Computed values

With HSE06+D3(BJ), we obtain for monoclinic AsP3 [Cm] (remark: doubtful: it includes the strain energy of another functional's geometry) a formation enthalpy of 0.11 eV per atom. With PBEsol, we obtain for rhombohedral Ti3VCN3 [R3m] (remark: without LO-TO splitting) an ω_max(Γ) of 689 cm^-1. Calculations on the (001) surface of CrRu2 [C2/m] (18.1 Å film) with PET-OMat-S (machine-learned potential) yield a surface energy per unit area of 2.88 J m⁻². With r²SCAN+D3(BJ), we obtain for an aluminum-on-platinum substitution (AlPt) in trigonal TiPtTe4 [P-3m1] (1/4 substitution) a unit-cell edge length a of 3.909 Å, a lattice parameter c of 12.12 Å, a mean dopant–neighbour distance over the 6 closest atoms of 2.731 Å and a relative change in mean atomic volume of 0.906 %.